{"formula": "orthorhombic BiSbO4", "sg": "Cmmm", "case": "+2.4% [001] uniaxial strain, lateral dimensions fixed", "xc": "GGA-PBE", "lowest optical phonon at the zone centre (negative if imaginary) [cm⁻¹]": 85.54, "mean electronic relative permittivity": 6.694}
{"formula": "rhombohedral ordered Mg0.5Cd0.5S", "sg": "R3m", "case": "under biaxial strain of +3% in the (10-10) plane, other dimensions fixed", "xc": "GGA-PBEsol", "lowest optical phonon at the zone centre (negative if imaginary) [cm⁻¹]": 65.70}
{"formula": "cubic PtInSn", "sg": "F-43m", "xc": "GGA-PBEsol", "lowest optical phonon at the zone centre (negative if imaginary) [cm⁻¹]": 136.1}
{"formula": "hexagonal SrTiN2", "sg": "P-6m2", "xc": "SevenNet-l3i5 (machine-learned potential)", "lowest optical phonon at the zone centre (negative if imaginary) [cm⁻¹]": -579.6}
{"formula": "CaF2", "sg": "Fm-3m", "case": "+1.5% uniaxial strain along [110]", "xc": "PET-OMAD-S (machine-learned potential)", "lowest optical phonon at the zone centre (negative if imaginary) [cm⁻¹]": 236.8}
{"formula": "tetragonal Cs2RbI3", "sg": "I4/mmm", "case": "+3% axial strain in the [001] direction", "xc": "MACE-MPA-0+D3(BJ) (machine-learned potential)", "lowest optical phonon at the zone centre (negative if imaginary) [cm⁻¹]": 17.30}
{"formula": "pyrite-type CdS2", "sg": "Pa-3", "xc": "GGA-PBE", "lowest optical phonon at the zone centre (negative if imaginary) [cm⁻¹]": 48.30}
{"formula": "antifluorite Mg2Pb", "case": "+3% axial strain in the [001] direction", "xc": "r²SCAN", "lowest optical phonon at the zone centre (negative if imaginary) [cm⁻¹]": 170.3}
{"formula": "trigonal AlSc2Ga3N6", "sg": "P3m1", "xc": "PET-MAD-S 1.6 (machine-learned potential)", "lowest optical phonon at the zone centre (negative if imaginary) [cm⁻¹]": 86.09}
{"formula": "WSTe", "sg": "R3m", "case": "-0.5% biaxial strain in the (0001) plane", "xc": "PBE+D3(BJ)", "lowest optical phonon at the zone centre (negative if imaginary) [cm⁻¹]": 152.7, "mean electronic relative permittivity": 14.96, "long-wavelength refractive index (mean over directions)": 3.868}
{"formula": "tetragonal Mg2HfZrO6", "sg": "P4/mmm", "xc": "MACE-MPA-0 (machine-learned potential)", "lowest optical phonon at the zone centre (negative if imaginary) [cm⁻¹]": -235.0}
{"formula": "trigonal ZnSiP2", "sg": "P3m1", "xc": "PET-OMat-S (machine-learned potential)", "lowest optical phonon at the zone centre (negative if imaginary) [cm⁻¹]": 84.33}
{"formula": "Cd3SiO", "sg": "Pm-3m", "xc": "GGA-PBE", "lowest optical phonon at the zone centre (negative if imaginary) [cm⁻¹]": -86.98}
{"formula": "1T-TiSe2", "sg": "P-3m1", "case": "under biaxial strain of -2.4% in the (0001) plane, other dimensions fixed", "xc": "r²SCAN+rVV10", "lowest optical phonon at the zone centre (negative if imaginary) [cm⁻¹]": 146.1}
{"formula": "trigonal ordered W0.5Mo0.5N", "sg": "P3m1", "xc": "PET-OMAD-S (machine-learned potential)", "lowest optical phonon at the zone centre (negative if imaginary) [cm⁻¹]": 55.55}
{"formula": "HfZrTa2W2", "sg": "Pmma", "xc": "PET-OMAD-S (machine-learned potential)", "lowest optical phonon at the zone centre (negative if imaginary) [cm⁻¹]": 83.01}
{"formula": "MgLa2TiO6", "sg": "R-3", "xc": "GGA-PBE", "lowest optical phonon at the zone centre (negative if imaginary) [cm⁻¹]": -39.93, "mean electronic relative permittivity": 5.217, "long-wavelength refractive index (mean over directions)": 2.284, "birefringence (extraordinary less ordinary index)": -0.072}
{"formula": "CaPbHf2O6", "sg": "P4/mmm", "xc": "GGA-PBE", "lowest optical phonon at the zone centre (negative if imaginary) [cm⁻¹]": -142.2}
{"formula": "MnGaSe2Br", "sg": "P2/m", "xc": "PET-OMat-S (machine-learned potential)", "remark": "not the ground state", "lowest optical phonon at the zone centre (negative if imaginary) [cm⁻¹]": -60.69}
{"formula": "SiGe", "sg": "Ama2", "case": "+1.5% shear strain between [001] and [010]", "xc": "DFT-LDA", "lowest optical phonon at the zone centre (negative if imaginary) [cm⁻¹]": 71.74}
{"formula": "hexagonal ZrBeSi", "sg": "P63/mmc", "case": "under biaxial strain of +1.5% in the (10-10) plane", "xc": "CHGNet 0.3.0 (machine-learned potential)", "lowest optical phonon at the zone centre (negative if imaginary) [cm⁻¹]": 74.59}
{"formula": "tetragonal GeY2O4", "sg": "I4/mmm", "xc": "MACE-MPA-0 (machine-learned potential)", "lowest optical phonon at the zone centre (negative if imaginary) [cm⁻¹]": -151.3}
{"formula": "cubic BaZrO3", "sg": "Pm-3m", "case": "at 5 GPa", "xc": "PET-MAD-S 1.6 (machine-learned potential)", "lowest optical phonon at the zone centre (negative if imaginary) [cm⁻¹]": 119.0}
{"formula": "tetragonal ordered PbSe0.5Te0.5", "sg": "P4/mmm", "case": "+1.5% [110] uniaxial strain, lateral dimensions fixed", "xc": "PET-OMAD-S (machine-learned potential)", "lowest optical phonon at the zone centre (negative if imaginary) [cm⁻¹]": -46.21}